Calculated properties

Q: What does r2SCAN with hybrid band edges give for 4H-SiC with an a-Si0.6B0.4O1.8 overlayer (remark: a learned potential made the glass; this method failed a lab check: barrier for electrons)?
A: The CBO (Si0.6B0.4O1.8 − 4H-SiC) is 3.372 eV.

Task: estimate the r2SCAN+rVV10 with HSE06 band edges result for a hexagonal Co(0001)/SrF2(111) stack (remark: this method failed a lab check: a barrier's change between two metals on one substrate).
Answer: n-type barrier height 2.99 eV and p-type barrier height 6.09 eV